HISS run on fluorite-type NiSi2, sheared by +4.5% between the [110] and [001] axes finished: calculated electronic band gap = 0.0 eV
MS1 run on ordered ZnS0.2Te0.8 [I-4m2, no. 119] finished: calculated electronic band gap = 1.4 eV
HSE run on Ba4SiGe3O12 [P1, no. 1] finished: calculated electronic band gap = 5.5 eV
DFT-LDA run on MgZr2O5 (magnesium zirconium oxide) [Cmcm, no. 63] finished: calculated electronic band gap = 4.4 eV
HSE run on HfTiAg2 [P4mm] finished: calculated electronic band gap = 0.0 eV
mBJ run on Cd6ZnTe7 (cadmium zinc telluride) [R3m, no. 160] finished: calculated electronic band gap = 1.7 eV
RS-DDH run on SrMg2Ti2O7 (strontium magnesium titanium oxide) [Imm2, no. 44], uniaxial ε_[100] = -3%, ε⊥ = 0 finished: calculated electronic band gap = 4.3 eV
HSE run on Ag2GaAlS4 (silver gallium aluminum sulfide) [I-4, no. 82] finished: calculated electronic band gap = 2.7 eV
MGGAC run on MgCN2 [P63/mmc, no. 194], sheared by +1.5% between the [1-100] and [11-20] axes finished: calculated electronic band gap = 4.6 eV
HSE run on ordered SrS0.5Te0.5 [P4/mmm, no. 123] finished: calculated electronic band gap = 2.7 eV
DFT-LDA run on KBe4Sb3 (potassium beryllium antimonide) [P4/mmm, no. 123] (remark: doubtful: the gap is so narrow that the bands may be crossed or inverted) finished: calculated electronic band gap = 0.1 eV
HSE run on Sn3Ge4C [P3m1, no. 156], uniaxial strain ε = +2% along [0001] finished: calculated electronic band gap = 0.0 eV
HSE run on KCdP (potassium cadmium phosphide) [P4/nmm, no. 129] finished: calculated electronic band gap = 1.2 eV
GW (G0W0 from r2SCAN) run on BeS [Fm-3m] finished: calculated electronic band gap = 1.9 eV [observed: BeS (F-43m): band gap 5.5 eV]
HSE run on TiGe (titanium germanide) [P-6m2, no. 187] finished: calculated electronic band gap = 0.0 eV
DFT-LDA run on TlPF6 [R-3, no. 148] finished: calculated electronic band gap = 6.0 eV
GGA-PBEsol run on InAlPAs [R3m], +3% biaxial strain in the (0001) plane, other dimensions held finished: calculated electronic band gap = 0.8 eV
HSE run on CsLi2BiBr6 (cesium lithium bismuth bromide) [R-3, no. 148], (10-10) plane strained biaxially by -0.5% finished: calculated electronic band gap = 4.2 eV
HISS run on Fe3PdC [Pm-3m] finished: calculated electronic band gap = 0.0 eV
PBE0+SOC run on CsCuSe [Cmcm], -2.4% uniaxial strain along [100] finished: calculated electronic band gap = 3.4 eV
CAM-B3LYP run on Sn3Ge3S3TeSe2 [Cm, no. 8] finished: calculated electronic band gap = 2.8 eV
r²SCAN run on Mg2STe [P3m1] finished: calculated electronic band gap = 2.1 eV
DD-r2SCANH run on TlRb3Si2Se6 [P1, no. 1] finished: calculated electronic band gap = 3.8 eV
HSE run on Cs6OS2 [P-3m1, no. 164] finished: calculated electronic band gap = 3.0 eV
HSE run on RbAgSe (rubidium silver selenide) [P4/nmm, no. 129] finished: calculated electronic band gap = 1.4 eV
HSE12s run on CuIn3Sb2S2 [P-4m2] (remark: doubtful) finished: calculated electronic band gap = 0.3 eV
r2SCAN0 run on bct Si [I4/mmm], at 4 GPa finished: calculated electronic band gap = 1.3 eV [observed: Si (adamantine, Fd-3m) at ambient pressure: band gap 1.12 eV (300 K)]
TPSS run on intermetallic CaLaPdAg [Amm2, no. 38] finished: calculated electronic band gap = 0.0 eV
HSE run on HfTi2SiO8 [Cmm2], at 3 GPa finished: calculated electronic band gap = 3.4 eV
GGA-PBEsol run on GaAlS2Se [Cm], -0.5% biaxial strain in the (100) plane finished: calculated electronic band gap = 1.8 eV
HSE run on PdAlO2 (palladium aluminum oxide) [R-3m, no. 166] finished: calculated electronic band gap = 0.0 eV
HISS run on Co2AlSi [Fm-3m] finished: calculated electronic band gap = 0.0 eV